Calculated properties

We ran r²SCAN + T-matrix and Boltzmann transport on Sn on Te's site in ZnTe (F-43m) (charge -2, no free-carrier scattering, 1e20 defects/cm³) (remark: this method missed its lab check on dopants that give free carriers; the defect's scattering is probably a little low; the change in the bonds probably reaches beyond the atoms calculated) and found that its phononic thermal conductivity kph at 200 K is 19.8 W/m·K, its phononic thermal conductivity kph at 400 K is 10.3 W/m·K and its phononic thermal conductivity kph at 600 K is 6.68 W/m·K.

We ran PBEsol (partly with r²SCAN force constants) + T-matrix and Boltzmann transport on carbon-site sulfur in 3C-SiC (charge +1, 1 unpaired electron, no free-carrier scattering, 1e20 defects/cm³) (remark: the same calculation in r2SCAN missed its lab check on dopants that give free carriers; the defect's scattering is probably a little low; leaves out scattering by the defect's spin or reorientation; may not be converged in the phonon mesh) and found that its phononic thermal conductivity kph at 200 K is 455 W/m·K, its phononic thermal conductivity kph at 400 K is 207 W/m·K and its phononic thermal conductivity kph at 600 K is 139 W/m·K.

We ran PBEsol (partly with r²SCAN force constants) + T-matrix and Boltzmann transport on aluminum-site zirconium in 2H-AlN (charge -1, 2 unpaired electrons, no free-carrier scattering, 1e20 defects/cm³, averaged over directions) (remark: the same calculation in r2SCAN missed its lab check on dopants that give free carriers; the defect's scattering is probably a little low; leaves out scattering by the defect's spin or reorientation; from a small supercell, whose images affect the defect strongly) and found that its phononic thermal conductivity kph at 200 K is 143 W/m·K, its phononic thermal conductivity kph at 400 K is 84.8 W/m·K and its phononic thermal conductivity kph at 600 K is 62.8 W/m·K.

We ran PBEsol (partly with r²SCAN force constants) + T-matrix and Boltzmann transport on sodium in an interstitial position in alpha-GaN (charge +1, no free-carrier scattering, 1e20 defects/cm³, averaged over directions) (remark: the same calculation in r2SCAN missed its lab check on dopants that give free carriers; the defect's scattering is probably a little low) and found that its phononic thermal conductivity kph at 200 K is 219 W/m·K, its phononic thermal conductivity kph at 400 K is 99.3 W/m·K and its phononic thermal conductivity kph at 600 K is 66.5 W/m·K.

We ran PBEsol (partly with r²SCAN force constants) + T-matrix and Boltzmann transport on tin-site magnesium in cassiterite (SnO₂) (charge -1, 1 unpaired electron, no free-carrier scattering, 1e20 defects/cm³, averaged over directions) (remark: the same calculation in r2SCAN missed its lab check on dopants that give free carriers; the defect's scattering is probably a little low; leaves out scattering by the defect's spin or reorientation; the change in the bonds probably reaches beyond the atoms calculated; sensitive to a small gap between the defect's levels) and found that its phononic thermal conductivity kph at 200 K is 38.5 W/m·K, its phononic thermal conductivity kph at 400 K is 20.6 W/m·K and its phononic thermal conductivity kph at 600 K is 14.1 W/m·K.

We ran r²SCAN + T-matrix and Boltzmann transport on aluminum-site iron in AlSb (F4̄3m, No. 216) (neutral, 5 unpaired electrons, 1e20 defects/cm³) (remark: this method missed its lab check; leaves out scattering by the defect's spin or reorientation) and found that its phononic thermal conductivity kph at 200 K is 51.2 W/m·K, its phononic thermal conductivity kph at 400 K is 28.5 W/m·K and its phononic thermal conductivity kph at 600 K is 19.3 W/m·K.

We ran HSE06 (partly with r²SCAN force constants) + T-matrix and Boltzmann transport on interstitial F in zinc-blende AlAs (F-43m) (charge -1, no free-carrier scattering, 1e20 defects/cm³) (remark: the same calculation in r2SCAN missed its lab check on dopants that give free carriers; the defect's scattering is probably a little low) and found that its phononic thermal conductivity kph at 200 K is 62.2 W/m·K, its phononic thermal conductivity kph at 400 K is 35.3 W/m·K and its phononic thermal conductivity kph at 600 K is 25.1 W/m·K.

We ran r²SCAN + T-matrix and Boltzmann transport on interstitial Mn in α-Al2O3 (R-3c) (charge +3, 2 unpaired electrons, no free-carrier scattering, 1e20 defects/cm³, averaged over directions) (remark: this method missed its lab check on dopants that give free carriers; the defect's scattering is probably a little low; leaves out scattering by the defect's spin or reorientation) and found that its phononic thermal conductivity kph at 200 K is 46.8 W/m·K, its phononic thermal conductivity kph at 400 K is 21.3 W/m·K and its phononic thermal conductivity kph at 600 K is 14.7 W/m·K.